Calculated properties

compound & space group & system & functional & DOS near E$_F$ (about ±0.2 eV) [states/eV per atom] \\
\hline
La8PdSn2 & C2/m & (001) surface, 6.4 Å film & HSE06 hybrid DFT & 0.849 \\